Calculated properties

RPBE with the computational hydrogen electrode predicts that +2% strained Ir/Rh/Pt(111) has an overpotential of oxygen reduction of 1.08 V. RPBE with the computational hydrogen electrode predicts that the Rh3Ni-covered rhodium (111) slab strained by +1% has an overpotential of oxygen reduction of 1.28 V. RPBE with the computational hydrogen electrode predicts that the Pd/Ir/Ru(0001) surface has an overpotential of oxygen reduction of 0.573 V. RPBE with the computational hydrogen electrode gives the Rh3Ru-covered ruthenium (0001) slab strained by −1.2% an overpotential of oxygen reduction of 1.32 V and an overpotential of hydrogen evolution of 0.18 V. RPBE with the computational hydrogen electrode gives +2% strained Pd/Rh/Pt(111) an overpotential of oxygen reduction of 0.814 V. RPBE with the computational hydrogen electrode gives Pt/Rh(111) under +2% strain an overpotential of oxygen reduction of 0.423 V. RPBE with the computational hydrogen electrode gives Pd3Rh on Ir/Pt(111) with an applied strain of +2% an overpotential of oxygen reduction of 1.26 V and an overpotential of hydrogen evolution of 0.19 V. RPBE with the computational hydrogen electrode predicts that Rh(111) at −2% strain has an overpotential of oxygen reduction of 1.09 V.